[r2SCAN+rVV10] methylated amorphous SiO₂ with 2.8 Si-CH₃/nm² and 1.4 OH/nm² (model of SiOCH), (diisopropylamino)silane adsorbed, 1.45 nm² periodic slab model (remark: one patch of a glass that a learned potential made; the slab may have a lower form): change in the cell's dipole moment on adsorption (positive if its positive end points outward) = 0.12 e Å, zero-point correction to the adsorption energy = 0.06 eV, harmonic entropy of adsorption (250 °C, 1 bar) = -204 J/(mol K)